We ran r2SCAN meta-GGA on orthorhombic TaTiC [Imma] and found that its net magnetic moment is 0.00 μB per atom.

We ran r2SCAN+rVV10 with HSE06 band edges on GaPO4(10-12) [P3121] covered by GeO2(10-11) [P3121] and found that its valence offset (film less substrate) is -0.00326 eV and its conduction offset (film less substrate) is -1.28 eV.

We ran r2SCAN+rVV10 with HSE06 band edges on BN(0001) [P63/mmc] contacted by NdCd(110) [Pm-3m] (remark: this method failed a lab check: a barrier's change between two metals on one substrate; 4f levels left out) and found that its electron barrier is 0.997 eV and its hole barrier is 4.52 eV.

We ran r2SCAN+rVV10 on the TiAl3(001) [I4/mmm]/CaF2(111) [Fm-3m] interface, fit 2 (remark: this method failed a lab check: work of separation) and found that its work of separation is 0.599 J/m².

When CaF2(110) [Fm-3m] covered by NaCl(100) [Fm-3m], fit 2 is calculated with r2SCAN+rVV10 with HSE06 band edges, the valence offset (film less substrate) is 1.77 eV and the conduction offset (film less substrate) is -1.04 eV.

When Li3TaO4(010) [C2/c] contacted by Au(100) [Fm-3m] is calculated with r2SCAN+rVV10 with HSE06 band edges (remark: this method failed a lab check: a barrier's change between two metals on one substrate), the electron barrier is 2.68 eV and the hole barrier is 3.48 eV.

We ran r2SCAN+rVV10 with HSE06 band edges on ThO2(111) [Fm-3m] covered by MgBr2(0001) [P-3m1], fit 2 and found that its valence offset (film less substrate) is -1.21 eV and its conduction offset (film less substrate) is -1.78 eV.

We ran DFT-LDA on the (221) orthorhombic Ni2CoHoB2 surface [Cmmm] (no spin) and found that its work function is 4.20 eV.

We ran r2SCAN+rVV10 on the TiN(100) [Fm-3m]/CaSe(100) [Fm-3m] interface, fit 2 (remark: this method failed a lab check: work of separation) and found that its work of separation is 0.586 J/m².

When tetragonal Al4PtIrNi8Ti2 [P4/mmm] is calculated with DFT (PBEsol), the net magnetic moment is 0.00 μB per atom.

When tetragonal SnGa2BeP4 [I-4] is calculated with r2SCAN meta-GGA, the density is 4.04 g/cm³, the energy above competing phases is 5 meV/atom and the cohesive energy is 3.69 eV/atom.

When tetragonal Ti3MnN4 [I4/mmm] is calculated with r2SCAN+rVV10, the work of adhesion to MgO(001) by r2SCAN+rVV10 is 2.42 J/m² and the wetting ratio with MgO(001) by r2SCAN+rVV10 is 0.80.

We ran r2SCAN meta-GGA on ZrWSi [P4/nmm] and found that its net magnetic moment is 0.00 μB per atom.

We ran r2SCAN+rVV10 on Pm-3m CoGa(110) on Fm-3m SrO(100) and found that its shortest distance across is 1.93 Å and its interface dipole is 2.09 eV.

When SrBi2Ta2O9(110) [Cmc21] covered by SrF2(110) [Fm-3m] is calculated with r2SCAN+rVV10 with HSE06 band edges, the valence offset (film less substrate) is -2.73 eV and the conduction offset (film less substrate) is 2.61 eV.

We ran r2SCAN+rVV10 with HSE06 band edges on ZnF2(101) [P42/mnm] contacted by NdCd(111) [Pm-3m], fit 2 (remark: this method failed a lab check: a barrier's change between two metals on one substrate; 4f levels left out) and found that its electron barrier is 0.745 eV and its hole barrier is 5.41 eV.